Within PET-MAD-S 1.6 (machine-learned potential), tetragonal ZnAgAu$_2$ [P4/mmm] is found to have a formation energy from the elements of -0.15 eV/atom. orthorhombic HgMgSrBaN [Pmmm] was studied in r²SCAN, where its formation energy from the elements equals -0.52 eV/atom. Within WC, tetragonal AuRb$_3$I$_2$ [I4/mmm] (remark: doubtful: it includes the strain energy of another functional's geometry) is found to have a formation energy from the elements of -1.19 eV/atom. Within PBEsol, hexagonal TaTi$_2$ [P6/mmm] is found to have a formation energy from the elements of 0.07 eV/atom. AuO [P21/c] was studied in PBEsol, where its formation energy from the elements equals -0.06 eV/atom. monoclinic ordered Hf$_{0.5}$Ti$_{0.5}$Ni [P2$_1$/m] was studied in r²SCAN, where its formation energy from the elements equals -0.45 eV/atom. orthorhombic Ru$_2$WTa$_3$ [Imma] was studied in PBEsol, where its formation energy from the elements equals -0.29 eV/atom. Within rVV10, monoclinic AgBrCl [P2$_1$/m] is found to have a formation energy from the elements of -0.52 eV/atom.